DFT results

PBEsol ΔSCF on r2SCAN+rVV10 geometries predicts that a surface Ru atom (bonded to 9 Ru, and to Cl of the adsorbate; level with the adsorbate-free surface's top heavy atom; one of 11 alike) beside reacted SnCl4 (split into Sn (on Ru) and 4 × Cl (on Ru)) on clean (0001) surface of ruthenium (surface coverage 0.99 nm⁻²) (remark: its lab check passed, but had no case like this; other products may be lower) has a core-level Ru 3d5/2 binding energy (from the Fermi level, calibrated to one measured line) of 279.78 eV and a core-level Ru 3d5/2 binding-energy shift (relative to the substrate's own line) of -0.21 eV.
RPBE ΔSCF on r2SCAN+rVV10 geometries predicts that a surface Ru atom (bonded to 6 Al and 4 Ru, and to O of the adsorbate; 0.1 Å above the adsorbate-free surface's top heavy atom) beside intact adsorbed MoOCl4 on clean RuAl(110) (surface coverage 1.00 nm⁻²) (remark: its lab check passed, but had no case like this; its calibration, in a metal, may not carry over; at best metastable, as a reacted form is lower) has a core-level Ru 3d5/2 binding energy (from the Fermi level, calibrated to one measured line) of 279.01 eV.